At the r2SCAN+rVV10 level, one adsorbed W atom on an Cu(110) substrate (remark: the adatom is metastable, as it's lower once it enters or rearranges the surface; functionals disagree on its spin) shows a distance to the closest Cu atom at the energetically most favorable site of 2.48 angstrom, a height above the topmost atom of the clean surface at the most stable adsorption site of 1.21 angstrom, a Bader charge at the preferred adsorption site of 0.30 e and an absolute Hirshfeld spin moment of the adatom at its most stable site of 2.78 Bohr magnetons.